Compound	Case	Functional	Remark	Core-level Zr 3d5/2 binding energy (from the vacuum level of the adsorbate-free surface, calibrated to one measured line) [eV]
bare m-ZrO₂(1̄11) surface	surface Zr atom (bonded to 6 O, and to Co of the adsorbate; 1.1 Å below the adsorbate-free surface's top heavy atom) beside intact adsorbed CoCp(CO)2, adsorbed at an areal density of 0.75/nm²	HSE06 ΔSCF on r²SCAN+rVV10 geometries	its lab check passed, but had no case like this; its calibration, in a metal, may not carry over; less sure, as electrons probably drifted into a level that the hole pulls down; less sure for a transition metal in a compound	186.72
AlN(0001) with 75% OH and 25% H₂O on the top-layer Al sites	Zr atom (bonded to 4 Cl, and to 3 O of the surface) of intact adsorbed ZrCl4, adsorbed at an areal density of 1.00/nm²	r²SCAN ΔSCF on r²SCAN+rVV10 geometries	its lab check passed, but had no case like this; the slab has an unscreened polarization field; the surface is metastable, as it has a lower form; partly dissociated, with a bond stretched by over 18%; the slab's own field lowers the top's lines by roughly 0.55 eV against the substrate's; its calibration, in a metal, may not carry over; a bond of the surface opens; less sure for a transition metal in a compound	187.17
β-Si₃N₄(0001) carrying 6.0 F nm⁻² and 6.0 NH nm⁻²	Zr atom (bonded to 4 Cl, and to F of the surface) of intact adsorbed ZrCl4, adsorbed at an areal density of 0.67/nm²	HSE06 ΔSCF on r²SCAN+rVV10 geometries	its lab check passed, but had no case like this; its calibration, in a metal, may not carry over; less sure, as electrons probably drifted into a level that the hole pulls down; less sure for a transition metal in a compound	188.24
wurtzite ZnO(101̄0) bearing 11.9 F per nm² after fluorination	Zr atom (in Cl3Zr; bonded to 3 Cl, and to 2 F and O of the surface) of reacted ZrCl4 (split into Cl3F2Zr (with F2 from the slab, on O and Zn) and Cl (on Zn)), adsorbed at an areal density of 0.75/nm²	r²SCAN ΔSCF on r²SCAN+rVV10 geometries	its lab check passed, but had no case like this; the surface is metastable, as it has a lower form; its calibration, in a metal, may not carry over; other products may be lower; less sure, as electrons probably drifted into a level that the hole pulls down; less sure for a transition metal in a compound	189.48
amorphous Ta₂O₅ surface with OH at an areal density of 4.7 nm⁻²	Zr atom (in C9H24N3Zr; bonded to 3 N, and to 2 O of the surface) of the adsorbed product of the step O-H* + Zr(NEtMe)4 → O-Zr(NEtMe)3* + HNEtMe, adsorbed at an areal density of 0.79/nm²	PBEsol ΔSCF on r²SCAN+rVV10 geometries	its lab check passed, but had no case like this; one small patch, and a learned potential made the glass; the surface is metastable, as it has a lower form; its calibration, in a metal, may not carry over; the product may have lower forms; less sure for a transition metal in a compound	184.99
hydroxylated (111) surface of bixbyite-type In₂O₃ with a bridging OH coverage of 3.4 nm⁻²	Zr atom (in C9H17N2Zr; bonded to 2 N and 5 C, and to O of the surface) of the adsorbed product of the step O-H* + ZrCp(NMe2)3 → O-Zr(C5H5)(NMe2)2* + HNMe2, adsorbed at an areal density of 0.56/nm²	PBEsol ΔSCF on r²SCAN+rVV10 geometries	its lab check passed, but had no case like this; its calibration, in a metal, may not carry over; the product may have lower forms; less sure for a transition metal in a compound	185.15